Computed values

With r2SCAN+rVV10, we obtain for a top Zr atom (originally bonded to 6 O) carrying 2 CH3COO (the surface has 2 H on its O atoms) on adsorbate-free m-ZrO2(-111) (simulation cell with a 1.33 nm² cross-section parallel to the surface) (remark: a state may be metastable) a Bader charge of the Zr atom of 2.71 e, a total Bader charge of the ligands of -1.50 e, an outward displacement of the Zr atom of 0.01 Å, a length of the Zr atom's shortest bond to the surface of 2.08 Å and a number of the Zr atom's remaining bonds to the surface of 5.

Calculations on a top Zr atom (originally bonded to 6 F) carrying 2 py (py = pyridine) on β-ZrF4 (-111) facet (simulation cell with a 1.80 nm² cross-section parallel to the surface) with r2SCAN+rVV10 (remark: a state may be metastable) yield a Bader charge of the Zr atom of 2.83 e, a total Bader charge of the ligands of 0.30 e, an outward displacement of the Zr atom of -0.02 Å, a length of the Zr atom's shortest bond to the surface of 1.98 Å and a number of the Zr atom's remaining bonds to the surface of 5.